1. GaSb, Va_Ga, net spin 1 μB at charge -2 and 0 μB at charge -3: HISS (remark: such values missed their lab check) PL band width W(0 K) for electron capture by the -2 state 0.11 eV, full width at half maximum of the emission band at 0 K for hole capture at charge -3 0.07 eV
2. Ru(10-10) with a terrace O coverage of 1.1 nm⁻², etch step *Ru + *O → RuO(g) (the Ru is an adatom, and takes O from the terrace), 0.92 nm² cell: transition-state theory on rev-vdW-DF2//r2SCAN+rVV10 (remark: not checked against measurements; a structure isn't fully relaxed; its electronic state is in doubt; r2SCAN+rVV10's magnetism here may be an artefact; the products lie above the transition state) base-10 logarithm of the rate constant over the barrier, in s⁻¹, at 25 °C -0.7, base-10 logarithm of the rate constant over the barrier, in s⁻¹, at 250 °C 5.2, base-10 logarithm of the rate constant over the barrier, in s⁻¹, at 600 °C 8.3
3. alpha-quartz SiO2, Hg_Si, charge -1, spin 1/2, about C2 symmetry, nucleus: O with 1 Si at 1.59 Å and 1 Hg at 1.98 Å, 1.98 Å from the atom with the most spin, mean of 2 alike: r2SCAN on HSE06 geometries (remark: in a test radical the isotropic part was over 25% off the all-electron value) a_iso(¹⁷O) -17.9 MHz, anisotropic ¹⁷O hyperfine coupling constant b (A∥ = a + 2b) -21.4 MHz
4. As-substituted beta-Ga2O3 (C2/m, Ga-site fraction 1.67%, dopant concentration 6.3×10²⁰ cm⁻³), periodic array of neutral dopants, site beside 6 O, at the undoped r2SCAN lattice, site symmetry m, no spin-orbit coupling: LAK on r2SCAN geometries (remark: not checked against measurements; another form is close in energy, and other methods may prefer it) energy shift of the top of the valence band on doping, with the cores of the host atoms lined up -0.017 eV, unfolded weight at the valence band edge Ev 97 %, VBM weight on As 0.0 %, EC(doped) − EC(undoped) with the host cores aligned 0.165 eV, conduction-band-edge spectral weight after doping 87 %, As character of the CBM 2.6 %